First-principles data

Q: What does rVV10 give for trigonal ZrMoSe<sub>3</sub>Te (space group P3m1) (+1% (0001) biaxial strain, out-of-plane dimension fixed)?
A: The lowest Γ-point phonon frequency excluding acoustic modes (imaginary reported as negative) is 16.80 cm-1.

Task: estimate the r²SCAN result for cubic VPtGa (space group F-43m).
Answer: lowest Γ-point phonon frequency excluding acoustic modes (imaginary reported as negative) 204.8 cm-1, average lattice thermal conductivity at 300 K 25.54 W/mK and directionally averaged lattice thermal conductivity at 300 K without isotope scattering 25.88 W/mK

Q: What does GGA-PBEsol give for tetragonal Cu<sub>4</sub>GaAl<sub>3</sub> (space group P4/mmm)?
A: The lowest Γ-point phonon frequency excluding acoustic modes (imaginary reported as negative) is -95.30 cm-1.

Task: estimate the SevenNet-0 (machine-learned potential) result for orthorhombic Co<sub>2</sub>WSi<sub>6</sub> (space group C222).
Answer: lowest Γ-point phonon frequency excluding acoustic modes (imaginary reported as negative) -116.7 cm-1

Task: estimate the GGA-PBEsol result for tetragonal Be<sub>2</sub>ZnHgS<sub>4</sub> (space group P-42m).
Answer: lowest Γ-point phonon frequency excluding acoustic modes (imaginary reported as negative) 65.28 cm-1, one-third of the trace of the high-frequency dielectric tensor 6.610 and direction-averaged n(0) 2.571

Task: estimate the r²SCAN result for rhombohedral RuCo<sub>2</sub>Ni<sub>2</sub> (space group R-3m) ((0001)-plane biaxial strain: +0.8%).
Answer: lowest Γ-point phonon frequency excluding acoustic modes (imaginary reported as negative) 80.69 cm-1

Q: What does GGA-PBEsol give for hexagonal Mo<sub>4</sub>AlC<sub>2</sub>As (space group P-6m2)?
A: The lowest Γ-point phonon frequency excluding acoustic modes (imaginary reported as negative) is 61.16 cm-1, the ab-plane electron-phonon resistivity at 300 K is 38.50 uOhm cm, the phonon resistivity ρ<sub>ph</sub> parallel to c at T = 300 K is 169.8 uOhm cm, the electron-phonon coupling constant λ is 1.117 and the conduction-electron mean free path at 300 K is 1.899 nm.

Task: estimate the HSE result for monoclinic CaMoO<sub>4</sub> (space group P2<sub>1</sub>/c).
Answer: lowest Γ-point phonon frequency excluding acoustic modes (imaginary reported as negative) 13.45 cm-1